CaLaGaHfO$_6$ (Pc) | DFT (r2SCAN) | shear modulus: 86 GPa | modulus of elasticity in tension: 223 GPa
AlZr$_3$Ti$_5$WO$_{20}$ (P$\bar{1}$) | DFT (r2SCAN) | shear modulus: 87 GPa | modulus of elasticity in tension: 227 GPa
KSc2Ti2B6O2 (P-3m1) | DFT (r2SCAN) | shear modulus: 118 GPa | modulus of elasticity in tension: 289 GPa
MgIn$_2$SeS$_3$ (C2/m) | r2SCAN+rVV10 | shear modulus: 27 GPa | modulus of elasticity in tension: 72 GPa
Zn2PtO4 (P4122) | DFT (r2SCAN) | shear modulus: 59 GPa | modulus of elasticity in tension: 160 GPa
Ba$_8$B$_{12}$S$_7$ (P4/mmm) | r2SCAN+rVV10 | shear modulus: 42 GPa | modulus of elasticity in tension: 105 GPa
CuTe (P-3m1) | DFT (r2SCAN) | shear modulus: 9 GPa | modulus of elasticity in tension: 24 GPa
La$_2$SiO$_3$S$_2$ (I4/m) | DFT (r2SCAN) | shear modulus: 31 GPa | modulus of elasticity in tension: 83 GPa